First-principles data

- tetragonal TiTaNbRu3(110) slab (space group P4mm, no. 99), 6.5 Å slab: hybrid DFT (HSE06) calculated E_gap 0.00 eV
- tetragonal MnAgAl2 (space group P4/mmm, no. 123): r2SCAN+SOC magnetic moment 0.72 μ_B/atom
- monoclinic ZrSeTe (space group C2/m, no. 12), 2D slab, 1 monolayer: rev-vdW-DF2 average DOS within approximately ±0.2 eV of the Fermi level 0.174 states/eV per atom
- hexagonal YAuSi (space group P63/mmc, no. 194), neutral vacancy on the silicon sublattice (V_Si), supercell size: 24 atoms, reference: pure elements: PET-OMAD-S (machine-learned potential) E_f 2.15 eV
- hexagonal GeC (space group P-6m2, no. 187): hybrid DFT (HSE06) calculated E_gap 1.23 eV
- orthorhombic ZrRhPdAu (space group Pmmm, no. 47), neutral vacancy on the palladium sublattice (V_Pd), supercell size: 32 atoms, reference: pure elements: hybrid DFT (HSE06) (remark: doubtful: it includes the strain energy of another functional's geometry) E_f 2.47 eV
- cubic Mg2Si(111) slab (space group Fm-3m, no. 225), 14.6 Å slab: DFT (PBEsol) E_vac − E_CBM 2.95 eV
- cubic Ca2BiO4 (space group Fd-3m, no. 227), neutral vacancy on the calcium sublattice (V_Ca), 56-atom host supercell: DFT (LDA) average DOS within approximately ±0.4 eV of the Fermi level 0.291 states/eV per atom